Simulation summary

We ran TASK on Zr2TiVS8 in P-3m1, no. 164 and found that its net moment is 0.1 μB/atom. When FePb in P6/mmm, no. 191 (spins up-up-down) is calculated with WC, the net moment is 0.4 μB/atom. We ran TM on Fe2Co in P-3m1, no. 164 (+2.4% biaxial strain in the (0001) plane) and found that its net moment is 2.3 μB/atom. We ran LDA on L12 TiCo3 in Pm-3m (-3% biaxial strain in the (110) plane) and found that its net moment is 0.0 μB/atom.